V5Tc5O24 (space group C2), transition: Curie by HSE06 fit to orders -> MFA Curie temperature from a fit to magnetic orderings calculated with HSE06 220 K, paramagnetic Curie temperature θ_p by energy-mapping analysis with HSE06 -338 K, magnon band width W_mag (HSE06 fit to spin configurations) 48 meV
Mg2FeOsO6 (space group R3), transition: Curie by HSE06 fit to orders -> MFA Curie temperature from a fit to magnetic orderings calculated with HSE06 676 K, paramagnetic Curie temperature θ_p by energy-mapping analysis with HSE06 -692 K, magnon band width W_mag (HSE06 fit to spin configurations) 109 meV, spin-wave stiffness D from HSE06 energy mapping 677 meV Å²
MgCr2Te4 (space group Fd-3m), transition: Curie by HSE06 fit to orders -> MFA Curie temperature from a fit to magnetic orderings calculated with HSE06 312 K, paramagnetic Curie temperature θ_p by energy-mapping analysis with HSE06 312 K, magnon band width W_mag (HSE06 fit to spin configurations) 92 meV
Y2Mo2O7 (space group I41/a), transition: Curie by HSE06 fit to orders -> MFA Curie temperature from a fit to magnetic orderings calculated with HSE06 120 K, paramagnetic Curie temperature θ_p by energy-mapping analysis with HSE06 120 K, magnon band width W_mag (HSE06 fit to spin configurations) 51 meV, spin-wave stiffness D from HSE06 energy mapping 40 meV Å² [expt.: Y2Mo2O7 (pyrochlore, Fd-3m): Curie-Weiss temperature = -200 K (magnetic susceptibility)]
iron sesquioxide (Fe2O3) (space group R-3), transition: Curie by HSE06 fit to orders -> MFA Curie temperature from a fit to magnetic orderings calculated with HSE06 683 K, paramagnetic Curie temperature θ_p by energy-mapping analysis with HSE06 -618 K [expt.: Fe2O3 (hematite, R-3c): Curie-Weiss temperature = -2000 K]
double perovskite Sr2CrOsO6 (space group R-3), transition: Curie by HSE06 fit to orders -> MFA Curie temperature from a fit to magnetic orderings calculated with HSE06 754 K, paramagnetic Curie temperature θ_p by energy-mapping analysis with HSE06 -989 K, magnon band width W_mag (HSE06 fit to spin configurations) 145 meV
NaCuO2 (space group Fd-3m), transition: Curie by HSE06 fit to orders -> MFA Curie temperature from a fit to magnetic orderings calculated with HSE06 519 K, paramagnetic Curie temperature θ_p by energy-mapping analysis with HSE06 519 K, magnon band width W_mag (HSE06 fit to spin configurations) 196 meV, spin-wave stiffness D from HSE06 energy mapping 156 meV Å²
Ac2NiMnO6 (space group Fm-3m), transition: Curie by HSE06 fit to orders -> MFA Curie temperature from a fit to magnetic orderings calculated with HSE06 520 K, paramagnetic Curie temperature θ_p by energy-mapping analysis with HSE06 482 K, magnon band width W_mag (HSE06 fit to spin configurations) 255 meV, spin-wave stiffness D from HSE06 energy mapping 183 meV Å²
LiCu3Mn5O12 (space group I212121), transition: Curie by HSE06 fit to orders -> MFA Curie temperature from a fit to magnetic orderings calculated with HSE06 186 K, paramagnetic Curie temperature θ_p by energy-mapping analysis with HSE06 181 K, magnon band width W_mag (HSE06 fit to spin configurations) 53 meV, spin-wave stiffness D from HSE06 energy mapping 55 meV Å²
FeVO3 (space group R-3), transition: Curie by HSE06 fit to orders -> MFA Curie temperature from a fit to magnetic orderings calculated with HSE06 631 K, paramagnetic Curie temperature θ_p by energy-mapping analysis with HSE06 -403 K, magnon band width W_mag (HSE06 fit to spin configurations) 159 meV, spin-wave stiffness D from HSE06 energy mapping 352 meV Å²
Sr8ScAl3Ru4O24 (space group Pm-3m), transition: Curie by HSE06 fit to orders -> MFA Curie temperature from a fit to magnetic orderings calculated with HSE06 111 K, paramagnetic Curie temperature θ_p by energy-mapping analysis with HSE06 -307 K
Ni4CoGeO8 (space group F-43m), transition: Curie by HSE06 fit to orders -> MFA Curie temperature from a fit to magnetic orderings calculated with HSE06 813 K, paramagnetic Curie temperature θ_p by energy-mapping analysis with HSE06 -1009 K, magnon band width W_mag (HSE06 fit to spin configurations) 165 meV, spin-wave stiffness D from HSE06 energy mapping 892 meV Å²